Relaxed structures from a DFT study of Ga on As's site near the interface of Al2O3 on In0.5Ga0.5As(110)

They can include metastable forms and reference structures, such as a clean host or a free molecule. Learned potentials proposed many of the starting structures, and made any amorphous part.

A periodic cell (Al60As53Ga31H4In24O90), relaxed in r2SCAN:
262
Lattice="11.849 0 0 0 12.4576 0 0.4713 -0.3127 30.4117" pbc="T T T"
As 1.643 4.074 0.163
As 1.632 8.19 0.196
As 7.384 8.247 0.191
As 1.617 12.374 0.336
As 7.834 4.13 0.429
Ga 3.091 6.138 0.497
Ga 9.094 1.895 0.654
Ga 8.917 6.441 0.685
Ga 8.954 10.029 0.742
As 7.741 12.271 0.804
Ga 2.733 2.033 0.896
Ga 2.729 10.251 0.862
H 8.533 12.288 2.095
In 0.225 4.078 2.384
In 6.121 4.109 2.505
In 0.278 8.173 2.451
In 6.07 8.159 2.48
In 0.166 12.305 2.533
As 4.452 2.06 2.637
As 4.44 6.11 2.586
As 10.442 6.152 2.589
As 4.41 10.2 2.641
As 10.485 1.982 2.659
As 10.443 10.191 2.679
In 5.849 12.344 2.714
As 1.694 4.045 4.602
As 7.659 4.028 4.64
As 1.744 8.146 4.632
As 7.625 8.166 4.616
Ga 9 1.943 4.691
Ga 3.066 1.979 4.724
Ga 3.132 6.08 4.673
Ga 9.03 6.113 4.67
Ga 3.07 10.236 4.732
Ga 8.991 10.236 4.708
As 1.726 12.326 4.661
As 7.601 12.325 4.697
In 6.065 3.992 6.746
In 11.949 4.004 6.693
As 4.458 6.056 6.746
In 6.045 8.144 6.725
In 0.106 8.155 6.682
In 0.112 12.308 6.735
As 4.429 1.937 6.795
As 10.355 1.921 6.772
As 10.355 6.08 6.759
As 4.454 10.233 6.774
As 10.356 10.233 6.773
In 6.04 12.32 6.811
As 1.718 8.13 8.746
As 1.646 3.99 8.816
Ga 3.051 6.043 8.78
As 7.646 8.131 8.807
Ga 3.063 10.224 8.827
As 1.675 12.296 8.837
Ga 3.025 1.929 8.859
Ga 9.01 1.915 8.885
As 7.64 3.977 8.853
Ga 9.005 6.057 8.862
Ga 9.014 10.199 8.883
As 7.662 12.289 8.869
As 4.447 6.029 10.809
In 11.991 8.118 10.827
As 4.393 1.889 10.925
In 6.011 3.94 10.92
In 11.887 3.973 10.917
In 6.03 8.107 10.865
As 4.474 10.205 10.864
In 6.044 12.297 10.918
In 11.931 12.258 10.94
As 10.294 1.882 11.019
As 10.311 6.066 10.968
As 10.35 10.155 10.97
Ga 3.095 6.064 12.846
As 1.729 8.101 12.908
Ga 3.07 10.177 12.882
Ga 3 1.926 12.995
As 1.695 4.025 12.962
Ga 8.857 6.005 13.037
As 7.537 8.043 12.997
As 1.736 12.259 12.984
Ga 8.9 2.058 13.137
As 7.472 4.025 13.111
As 7.276 0.235 13.174
Ga 9.526 9.478 13.261
Ga 8.871 11.384 14.537
In 11.57 8.492 14.623
In 11.635 11.816 14.719
As 10.623 1.892 14.969
As 4.301 6.081 15.011
As 10.331 6.114 15.019
In 11.967 4.1 15.051
In 5.964 8.105 15.095
As 4.339 10.17 15.051
In 5.727 -0.07 15.294
As 4.167 2.007 15.254
In 5.903 3.978 15.263
Ga 2.455 6.433 16.619
As 8.02 -0.147 16.681
Ga 2.604 9.946 16.782
As 0.873 8.263 16.951
As 1.457 12.23 16.965
Ga 2.574 2.109 17.105
As 7.938 3.703 17.093
Ga 9.051 5.923 17.088
Ga 9.817 1.837 17.29
As 7.465 7.885 17.309
As 1.38 4.293 17.365
Ga 8.406 10.178 17.596
O 3.446 6.737 18.234
H 3.357 9.527 18.213
O 10.28 10.099 18.233
Al 11.376 11.514 18.442
O 10.841 2.905 18.525
H 7.374 3.718 18.519
O 10.497 0.516 18.84
O 3.341 1.559 18.868
O 9.971 5.648 18.928
O 4.998 4.177 19.049
Al 11.346 4.528 19.2
Al 2.16 0.174 19.298
Al 3.811 5.419 19.329
Al 3.859 8.051 19.36
O 5.23 9.18 19.536
O 5.801 11.993 19.517
O 7.838 10.217 19.574
Al 7.043 8.617 19.664
Al 10.094 9.187 19.737
O 0.697 11.143 19.714
Al 11.169 1.813 19.944
Al 4.062 2.787 19.937
O 8.867 7.958 19.95
O 2.837 4.187 20.206
Al 4.845 10.78 20.215
O 3.135 11.322 20.217
O 1.099 1.357 20.266
Al 6.286 4.149 20.29
Al 8.995 6.261 20.276
O 2.327 8.394 20.329
O 5.98 2.421 20.395
O 0.709 5.707 20.429
O 4.573 6.681 20.35
O 7.354 5.572 20.478
Al 1.846 10.116 20.493
Al 6.295 0.734 20.587
O 11.475 8.566 20.676
O 10.95 3.632 20.789
Al 0.91 7.389 20.926
O 10.057 10.596 20.887
Al 8.417 11.184 20.902
O 8.031 0.485 21.001
O 6.731 8.067 21.384
Al 1.714 4.641 21.486
Al 5.911 6.454 21.509
O 10.609 1.158 21.604
O 3.586 2.172 21.605
Al 1.898 1.812 21.767
O 5.447 4.63 21.809
O 9.831 6.026 21.879
O 5.364 0.476 22.028
Al 11.274 9.989 22.018
O 5.044 10.326 21.997
Al 8.952 1.438 22.161
Al 10.189 4.272 22.238
O 1.254 10.03 22.163
O 7.785 10.546 22.434
O 1.189 3.232 22.498
Al 6.453 9.357 22.539
O 8.729 3.18 22.571
O 2.665 5.495 22.693
O 0.623 7.096 22.726
O 1.426 0.539 22.928
Al 4.877 2.014 22.925
Al 11.471 0.467 22.995
Al 10.685 7.189 23.026
O 5.198 6.688 23.102
O 10.511 8.912 23.212
Al 4.791 11.69 23.173
Al 4.381 5.091 23.28
O 11.075 11.295 23.317
O 8.94 0.489 23.66
O 11.149 4.44 23.701
Al 2.013 9.713 23.718
O 2.919 8.223 23.836
O 6.473 2.004 23.885
Al 2.011 6.651 23.924
O 4.313 3.465 23.971
Al 7.963 11.453 24.012
O 4.101 0.785 24.069
Al 7.604 3.344 24.092
O 3.263 10.936 24.113
O 6.137 8.81 24.164
O 6.251 11.721 24.179
O 11.19 1.622 24.292
Al 0.493 3.041 24.262
Al 2.37 0.601 24.45
Al 4.559 7.7 24.385
O 6.921 4.798 24.628
O 10.162 6.748 24.638
Al 10.758 10.085 24.613
O 2.088 2.279 24.918
O 3.655 6.063 24.887
O 0.746 9.745 24.917
O 8.903 10.321 24.967
Al 9.546 1.335 25.174
Al 6.013 0.701 25.257
O 8.842 2.965 25.317
Al 11.267 5.371 25.263
O 0.95 6.422 25.395
Al 3.721 2.845 25.514
O 12.116 3.866 25.834
O 7.75 0.467 25.912
Al 6.583 8.559 25.879
Al 3.366 11.063 25.95
O 2.107 -0.149 26.017
O 7.557 7.059 26.041
O 4.857 8.208 26.113
Al 9.308 7.064 26.171
O 5.011 1.834 26.298
Al 6.878 5.359 26.265
O 4.962 11.523 26.307
O 10.809 10.322 26.389
Al 3.82 5.648 26.624
O 3.022 4.028 26.694
O 10.129 1.453 26.828
O 10.236 5.675 26.767
O 2.566 9.751 26.816
Al 0.697 9.971 26.773
Al 9.019 10.122 26.796
O 7.167 9.862 26.912
Al 9.025 3.098 27.121
O 5.409 5.478 27.073
Al 1.221 6.842 27.149
Al 1.356 3.693 27.226
O 9.476 8.393 27.308
O 2.94 6.997 27.421
O 7.776 4.36 27.453
Al 3.78 8.6 27.507
O 12.189 8.302 27.587
Al 7.956 0.372 27.69
Al 5.788 10.779 27.688
Al 1.797 0.355 27.79
O 0.973 2 27.785
O 0.784 5.286 27.942
O 0.537 11.495 27.942
O 9.113 11.504 27.968
Al 4.978 1.257 28.063
Al 11.112 1.876 28.216
O 8.07 2.029 28.212
O 6.318 -0.071 28.276
O 3.417 0.589 28.267
O 10.436 3.527 28.293
Al 10.897 5.228 28.357
O 4.781 9.614 28.471
Al 10.706 8.272 28.637
Al 6.99 3.36 28.822
Al 10.763 11.502 28.787
O 5.461 2.631 28.97
O 10.553 6.621 29.36
O 10.723 0.735 29.482
O 10.615 9.836 29.496
H 4.622 5.833 29.751

A periodic cell (Al60As53Ga31H4In24O90, charge -2), relaxed in r2SCAN:
262
Lattice="11.849 0 0 0 12.4576 0 0.4713 -0.3127 30.4117" pbc="T T T"
As 1.618 4.103 0.143
As 7.357 8.26 0.146
As 1.601 8.211 0.178
As 1.615 12.407 0.302
As 7.818 4.163 0.436
Ga 3.062 6.164 0.477
Ga 9.07 1.915 0.628
Ga 8.902 6.465 0.651
Ga 8.923 10.045 0.691
Ga 2.731 10.269 0.792
As 7.716 12.292 0.777
Ga 2.726 2.068 0.851
H 8.51 12.303 2.067
In 0.196 4.109 2.358
In 0.253 8.206 2.433
In 6.041 8.189 2.435
In 6.091 4.148 2.483
In 0.144 12.333 2.486
As 10.46 2.008 2.626
As 4.429 2.098 2.597
As 4.406 6.146 2.561
As 10.417 6.187 2.558
As 4.383 10.23 2.595
As 10.413 10.223 2.615
In 5.816 12.377 2.674
Ga 8.959 1.978 4.642
As 1.657 4.086 4.571
As 7.622 4.069 4.61
Ga 3.093 6.121 4.646
Ga 8.993 6.154 4.628
As 1.708 8.187 4.614
As 7.584 8.203 4.57
Ga 8.952 10.274 4.627
As 1.698 12.362 4.612
Ga 3.03 2.021 4.676
Ga 3.042 10.271 4.692
As 7.556 12.361 4.653
As 4.385 1.985 6.738
As 10.314 1.957 6.705
In 6.015 4.046 6.713
In 11.897 4.048 6.657
As 4.401 6.109 6.719
As 10.314 6.13 6.707
In 6.005 8.184 6.691
In 11.916 8.201 6.67
As 4.409 10.269 6.737
As 10.315 10.28 6.664
In 11.925 12.35 6.684
In 5.99 12.364 6.774
Ga 8.962 10.269 8.745
Ga 8.961 1.947 8.81
Ga 2.969 1.982 8.799
As 1.592 4.043 8.768
As 7.609 4.027 8.79
Ga 2.981 6.105 8.759
Ga 8.958 6.118 8.808
As 1.622 8.188 8.771
As 7.591 8.188 8.77
Ga 3.005 10.256 8.798
As 1.639 12.339 8.778
As 7.581 12.342 8.834
As 4.329 1.976 10.85
As 4.385 6.067 10.766
As 4.403 10.24 10.825
As 10.244 10.259 10.813
In 5.919 -0.084 10.894
As 10.276 1.93 10.902
In 5.979 3.998 10.861
In 11.87 4.013 10.902
As 10.278 6.101 10.903
In 5.966 8.141 10.854
In 11.881 8.203 10.894
In 11.893 12.304 10.883
Ga 3.043 6.09 12.832
As 1.676 4.022 12.945
As 1.695 8.145 12.913
As 7.497 8.155 12.948
Ga 3.081 10.218 12.923
Ga 8.83 10.319 12.881
As 1.72 12.294 12.912
As 7.41 -0.083 13.006
Ga 3.011 1.932 12.976
Ga 8.862 1.921 12.988
As 7.472 3.992 13.008
Ga 8.835 6.072 12.965
In 11.692 8.263 14.801
Ga 10.09 10.175 14.838
In 11.72 12.103 14.76
As 10.437 1.92 14.9
In 11.915 4.021 15.02
As 10.288 6.042 14.95
As 4.272 6.068 14.969
As 4.426 10.239 15.04
In 5.846 3.967 15.129
In 5.95 8.101 15.099
As 4.29 1.861 15.16
In 6.134 -0.108 15.378
Ga 2.505 6.323 16.687
Ga 2.7 9.856 16.769
As 7.817 3.828 16.927
Ga 8.934 10.27 16.912
Ga 8.912 6.021 16.986
As 1.532 12.14 16.969
Ga 9.37 1.79 17.113
Ga 2.675 1.956 17.052
As 1.007 8.132 17.091
As 7.515 8.023 17.234
As 1.36 4.13 17.336
As 7.719 -0.007 17.498
H 3.504 9.472 18.189
H 7.168 3.796 18.299
O 3.552 6.662 18.26
O 10.442 9.998 18.264
O 10.553 2.657 18.434
Al 11.469 11.397 18.526
O 9.892 5.503 18.809
O 3.44 1.479 18.877
Al 11.131 4.256 18.942
O 10.571 0.269 19.06
O 5.019 4.143 19.108
Al 2.212 0.126 19.316
Al 3.845 5.391 19.41
Al 3.904 8.018 19.374
Al 7.137 8.536 19.639
O 5.292 9.123 19.619
O 8.104 9.988 19.626
O 0.904 11.159 19.727
Al 9.848 9.286 19.775
Al 11.154 1.665 19.896
Al 4.07 2.749 19.949
O 8.891 7.79 19.901
O 6.317 11.627 20.097
O 1.149 1.358 20.226
O 2.846 4.147 20.215
Al 9.046 6.136 20.233
O 3.308 11.32 20.261
O 5.977 2.377 20.429
Al 6.29 4.104 20.355
O 4.594 6.655 20.42
O 2.384 8.428 20.359
Al 4.954 10.657 20.421
O 7.39 5.482 20.518
O 0.837 5.822 20.499
Al 1.981 10.142 20.58
Al 6.395 0.741 20.739
O 10.987 3.612 20.653
O 11.383 8.611 20.734
Al 8.248 11.239 20.802
Al 0.892 7.486 20.932
O 9.995 10.693 20.976
O 8.119 0.594 21.099
O 6.792 8.023 21.422
Al 1.731 4.686 21.477
O 3.592 2.17 21.628
Al 5.957 6.431 21.55
O 10.724 1.224 21.678
Al 1.892 1.83 21.744
O 9.907 5.99 21.842
O 5.465 4.603 21.87
Al 11.226 10.006 22.009
O 5.354 0.482 22.104
Al 9.076 1.469 22.223
Al 10.319 4.258 22.165
O 1.261 10.043 22.192
O 5.017 10.247 22.192
O 7.745 10.566 22.439
O 1.198 3.248 22.486
O 8.836 3.214 22.585
Al 6.503 9.302 22.586
O 2.678 5.484 22.744
O 0.648 7.184 22.772
O 1.475 0.554 22.933
Al 4.872 2.046 22.942
Al 11.535 0.461 23.04
Al 10.699 7.22 22.985
O 5.223 6.685 23.139
Al 4.381 5.101 23.317
O 10.493 8.934 23.258
Al 4.833 11.7 23.286
O 11.123 11.303 23.376
O 8.979 0.506 23.714
O 11.209 4.435 23.68
Al 2.009 9.721 23.742
O 6.534 2.092 23.857
Al 2.019 6.682 23.923
O 2.952 8.252 23.888
O 4.334 3.477 24.016
Al 8.002 11.448 23.965
O 4.141 0.831 24.138
Al 7.709 3.411 24.069
O 6.191 8.787 24.227
O 3.216 11.002 24.156
O 11.241 1.616 24.339
Al 0.534 3.042 24.26
O 6.311 11.802 24.279
Al 4.589 7.701 24.425
Al 2.407 0.574 24.464
O 6.993 4.832 24.641
O 10.17 6.729 24.603
Al 10.774 10.094 24.639
O 2.108 2.263 24.941
O 3.682 6.075 24.921
O 0.761 9.736 24.964
O 8.908 10.359 24.998
Al 6.172 0.875 25.212
Al 9.592 1.354 25.209
Al 11.289 5.373 25.233
O 8.907 3 25.332
O 0.969 6.428 25.403
Al 3.741 2.811 25.53
O 12.14 3.875 25.833
Al 6.602 8.549 25.939
O 7.806 0.599 25.972
Al 3.325 11.038 25.998
O 2.103 -0.141 26.056
O 7.576 7.051 26.087
Al 9.331 7.059 26.139
O 4.879 8.192 26.169
O 5.083 1.839 26.316
Al 6.906 5.355 26.284
O 10.816 10.332 26.424
O 4.921 11.352 26.377
Al 3.844 5.637 26.644
O 3.05 4.01 26.712
O 10.263 5.681 26.752
Al 0.698 9.961 26.805
Al 9.023 10.128 26.81
O 10.167 1.482 26.865
O 2.552 9.725 26.883
O 7.189 9.84 26.983
Al 9.05 3.09 27.144
O 5.433 5.443 27.093
Al 1.241 6.84 27.146
Al 1.375 3.696 27.218
O 9.494 8.387 27.285
O 7.794 4.345 27.47
O 2.956 6.981 27.451
O 12.193 8.287 27.6
Al 3.793 8.589 27.553
Al 7.956 0.386 27.729
Al 5.783 10.729 27.748
Al 1.806 0.367 27.814
O 0.992 2.016 27.815
O 0.802 5.288 27.946
O 0.547 11.499 27.966
O 9.115 11.52 27.977
Al 5.009 1.243 28.064
O 6.321 -0.093 28.287
O 3.432 0.623 28.271
Al 11.138 1.899 28.252
O 8.106 2.032 28.277
O 10.45 3.545 28.329
Al 10.916 5.239 28.343
Al 10.702 8.268 28.622
O 4.793 9.559 28.576
Al 7 3.363 28.832
Al 10.766 11.513 28.773
O 5.482 2.611 28.991
O 10.546 6.621 29.355
O 10.731 0.74 29.499
O 10.603 9.839 29.475
H 4.598 5.856 29.735

A periodic cell (Al60As53Ga31H4In24O90, charge -1, net moment 1 μB), relaxed in r2SCAN:
262
Lattice="11.849 0 0 0 12.4576 0 0.4713 -0.3127 30.4117" pbc="T T T"
As 1.625 4.103 0.141
As 7.354 8.26 0.148
As 1.608 8.207 0.173
As 1.621 12.405 0.3
As 7.819 4.161 0.434
Ga 3.068 6.162 0.475
Ga 9.07 1.914 0.626
Ga 8.898 6.466 0.653
Ga 8.919 10.045 0.693
Ga 2.731 2.067 0.85
Ga 2.736 10.266 0.783
As 7.716 12.292 0.779
H 8.506 12.304 2.071
In 0.198 4.104 2.35
In 0.255 8.201 2.422
In 6.041 8.184 2.433
In 6.095 4.143 2.478
In 0.146 12.329 2.479
As 10.464 2.004 2.624
As 4.433 2.093 2.6
As 4.411 6.139 2.563
As 10.421 6.182 2.555
As 4.386 10.226 2.592
As 10.417 10.219 2.613
In 5.817 12.373 2.669
Ga 8.965 1.971 4.636
As 1.661 4.078 4.566
As 7.629 4.061 4.605
Ga 3.097 6.113 4.641
Ga 9.001 6.145 4.621
As 1.715 8.18 4.602
As 7.593 8.195 4.565
Ga 8.956 10.268 4.62
As 1.702 12.356 4.607
As 7.563 12.355 4.649
Ga 3.033 2.014 4.671
Ga 3.045 10.266 4.682
In 11.922 8.191 6.647
As 4.393 1.974 6.737
As 10.319 1.95 6.706
In 6.023 4.034 6.699
In 11.909 4.035 6.65
As 4.411 6.097 6.716
As 10.325 6.117 6.702
In 6.01 8.174 6.673
As 4.417 10.26 6.727
As 10.324 10.271 6.658
In 11.931 12.344 6.672
In 5.996 12.355 6.761
Ga 2.995 6.086 8.75
As 1.644 8.173 8.741
Ga 8.96 10.26 8.72
Ga 8.967 1.94 8.802
Ga 2.994 1.963 8.799
As 1.612 4.022 8.765
As 7.61 4.019 8.787
Ga 8.963 6.104 8.788
As 7.599 8.175 8.755
Ga 3.017 10.249 8.78
As 1.65 12.328 8.768
As 7.59 12.334 8.823
As 4.379 6.062 10.78
In 5.966 8.132 10.82
In 11.885 8.179 10.824
As 4.419 10.237 10.812
As 10.265 10.24 10.779
In 5.966 -0.107 10.903
As 10.286 1.918 10.899
As 4.363 1.956 10.862
In 5.989 3.995 10.858
In 11.884 3.997 10.883
As 10.287 6.08 10.886
In 11.903 12.297 10.861
Ga 3.039 6.087 12.842
Ga 8.874 10.196 12.835
As 1.679 4.022 12.94
Ga 8.834 6.039 12.928
As 7.482 8.108 12.929
As 1.692 8.175 12.859
Ga 3.109 10.234 12.905
As 1.751 12.305 12.88
Ga 3.041 1.944 12.975
Ga 8.888 1.885 12.986
As 7.483 3.957 13.01
As 7.477 12.304 13.018
In 11.766 8.211 14.784
In 11.814 12.105 14.756
As 10.458 1.897 14.916
As 10.265 6.066 14.938
Ga 10.08 10.239 14.86
In 11.923 4.028 15.01
As 4.27 6.077 14.977
As 4.44 10.242 15.027
In 5.858 3.973 15.13
In 5.958 8.103 15.096
As 4.309 1.862 15.162
In 6.152 -0.118 15.357
Ga 2.496 6.333 16.689
Ga 2.73 9.898 16.768
As 7.834 3.8 16.921
Ga 8.943 10.176 16.949
Ga 8.915 6 17.011
As 1.538 12.154 16.979
Ga 2.692 1.97 17.055
As 1.011 8.194 17.087
Ga 9.418 1.752 17.152
As 7.508 8.003 17.247
As 1.356 4.148 17.33
As 7.762 -0.068 17.451
H 3.508 9.499 18.182
H 7.174 3.793 18.286
O 3.515 6.681 18.271
O 10.442 9.99 18.278
O 10.572 2.678 18.445
Al 11.463 11.399 18.537
O 9.892 5.516 18.816
O 3.432 1.493 18.872
O 10.571 0.294 19.029
Al 11.143 4.278 18.969
O 5.013 4.157 19.107
Al 2.211 0.139 19.331
Al 3.835 5.4 19.413
Al 3.899 8.027 19.392
O 5.285 9.136 19.616
O 8.1 9.995 19.635
Al 7.13 8.545 19.656
O 0.9 11.172 19.729
Al 9.847 9.286 19.798
Al 11.156 1.677 19.907
O 8.881 7.794 19.905
Al 4.065 2.759 19.953
O 6.306 11.654 20.074
O 1.147 1.367 20.232
O 2.836 4.155 20.213
Al 9.039 6.141 20.246
O 3.301 11.331 20.26
O 5.972 2.382 20.412
Al 6.281 4.111 20.361
O 4.593 6.663 20.416
O 2.372 8.439 20.354
Al 4.953 10.675 20.419
O 7.383 5.487 20.517
O 0.827 5.827 20.49
Al 1.974 10.153 20.59
O 10.983 3.622 20.668
O 11.379 8.62 20.734
Al 6.387 0.75 20.757
Al 8.249 11.249 20.811
Al 0.883 7.489 20.945
O 9.999 10.707 20.973
O 8.115 0.603 21.097
O 6.782 8.03 21.426
Al 1.722 4.693 21.48
O 3.588 2.178 21.628
Al 5.949 6.436 21.559
O 10.717 1.221 21.674
Al 1.888 1.839 21.756
O 9.899 5.996 21.85
O 5.455 4.609 21.871
Al 11.221 10.014 22.02
O 5.34 0.486 22.109
Al 9.07 1.474 22.229
Al 10.307 4.264 22.182
O 1.255 10.048 22.197
O 5.014 10.258 22.185
O 7.74 10.575 22.439
O 1.191 3.257 22.491
O 8.826 3.218 22.589
Al 6.496 9.312 22.593
O 2.672 5.494 22.741
O 0.638 7.183 22.774
O 1.467 0.559 22.937
Al 11.526 0.466 23.046
Al 4.859 2.049 22.957
Al 10.691 7.222 23.001
O 5.214 6.691 23.142
Al 4.372 5.106 23.327
O 10.483 8.938 23.258
Al 4.82 11.701 23.293
O 11.115 11.306 23.38
O 8.973 0.509 23.715
O 11.202 4.443 23.69
Al 2.002 9.724 23.752
O 6.522 2.09 23.863
Al 2.012 6.683 23.932
O 2.944 8.254 23.888
O 4.322 3.481 24.02
Al 7.994 11.454 23.975
O 4.128 0.831 24.143
Al 7.695 3.411 24.078
O 6.18 8.794 24.23
O 3.213 11 24.161
O 11.229 1.625 24.339
Al 0.526 3.049 24.27
O 6.302 11.802 24.276
Al 4.579 7.706 24.43
Al 2.395 0.581 24.472
O 6.978 4.835 24.641
O 10.161 6.735 24.615
Al 10.765 10.096 24.646
O 2.099 2.27 24.944
O 3.671 6.078 24.924
O 0.75 9.736 24.968
O 8.9 10.358 25
Al 6.158 0.868 25.223
Al 9.581 1.356 25.215
Al 11.281 5.378 25.247
O 8.895 3.003 25.336
O 0.961 6.433 25.41
Al 3.732 2.819 25.541
O 12.131 3.879 25.843
Al 6.593 8.554 25.943
O 7.799 0.593 25.971
Al 3.321 11.046 26.006
O 2.093 -0.138 26.059
O 7.567 7.055 26.088
Al 9.32 7.063 26.151
O 4.869 8.198 26.172
O 5.074 1.844 26.32
Al 6.896 5.359 26.285
O 10.807 10.335 26.429
O 4.919 11.369 26.377
Al 3.835 5.642 26.649
O 3.04 4.016 26.719
O 10.254 5.685 26.762
Al 0.69 9.966 26.811
Al 9.014 10.132 26.816
O 10.158 1.486 26.868
O 2.545 9.731 26.885
O 7.179 9.846 26.985
Al 9.042 3.097 27.149
O 5.424 5.446 27.094
Al 1.367 3.701 27.231
Al 1.232 6.846 27.154
O 9.484 8.392 27.294
O 7.786 4.352 27.472
O 2.949 6.986 27.455
O 12.185 8.292 27.606
Al 3.784 8.595 27.558
Al 7.949 0.389 27.732
Al 1.798 0.37 27.821
O 0.984 2.019 27.821
Al 5.776 10.738 27.75
O 0.794 5.294 27.954
O 0.538 11.503 27.971
O 9.107 11.524 27.982
Al 5.001 1.249 28.07
O 6.314 -0.086 28.292
O 3.425 0.625 28.271
Al 11.13 1.902 28.255
O 8.095 2.038 28.275
O 10.442 3.548 28.334
Al 10.908 5.242 28.351
Al 10.695 8.273 28.628
O 4.783 9.57 28.578
Al 6.99 3.368 28.834
Al 10.758 11.516 28.779
O 5.472 2.617 28.999
O 10.54 6.625 29.364
O 10.723 0.745 29.504
O 10.597 9.842 29.482
H 4.61 5.855 29.74
